DFT results

Calculations on Ag3Al5 (P4/mmm) with EAM (force field) yield a lowest optical phonon frequency at Γ (imaginary shown as negative) of 54.85 cm-1. With optPBE-vdW, we obtain for a neutral P interstitial in Ga4PAsSb2 (Amm2) (32-atom cell, from the pure elements) (remark: doubtful: it includes the strain energy of another functional's geometry) an energy of formation of 2.38 eV. Experimentally, undoped Bi4Ge3O12 (eulytite, I-43d) has a band gap of 4.1 eV (298 K, approximate). With HSE, we obtain for Se substituting for Bi in Bi4Ge3O12 (I-43d) (1 in 8) a theoretical largest eigenvalue gap in the neighborhood of the Fermi level of 4.321 eV and a theoretical energy gap between occupied and unoccupied states of 0.000 eV. Calculations on the (001) surface of Ir2Co (I4/mmm) (10.9 Å film) with GGA-PBEsol yield a theoretical bandgap energy of 0.00 eV.